Within r2SCAN meta-GGA, a neutral Ge vacancy in CaRh2Ge2 in I4/mmm (25-atom cell, from the pure elements) is found to have a formation energy E_f of 3.07 eV.
a (001)-oriented monoclinic ScIrO4 surface in P21/c (10.6 Å thick film) was studied in r2SCAN meta-GGA, where its mean NN distance equals 1.940 Å, its slab thickness between the outermost nuclei equals 9.603 Å and its minimum nearest-neighbour distance equals 1.827 Å.
Within optB88-vdW, palladium incorporated on the copper sublattice in tetragonal cupric oxide (CuO) in P42/mmc (25% Pd-doped) is found to have an electronic DOS in a window of about ±0.4 eV centered on the Fermi energy of 0.562 states/eV per atom.
monoclinic AgZnPS2O2 in C2 was studied in sX-LDA, where its calculated band-gap energy equals 3.09 eV.
Within r²SCAN+D4, a (100)-oriented tetragonal MgCu2Zn4 surface in I4/mmm (9.5 Å thick film) (remark: doubtful) is found to have an electronic DOS in a window of about ±0.2 eV centered on the Fermi energy of 0.234 states/eV per atom.
Within DFT (PBEsol), a (101)-oriented film of Mg4GaSn (parent-cubic {111} orientation, with a thickness of about 11 Å) is found to have a vacuum work function of 3.70 eV.
Within r2SCAN meta-GGA, the (11-20) surface of Zr2PbC in P63/mmc (8.4 Å film) is found to have a mean NN distance of 2.442 Å, a slab thickness between the outermost nuclei of 7.065 Å and a minimum nearest-neighbour distance of 2.178 Å.
tetragonal Pt2CuAl in P4/mmm was studied in optB88-vdW, where its electronic DOS in a window of about ±0.4 eV centered on the Fermi energy equals 0.214 states/eV per atom.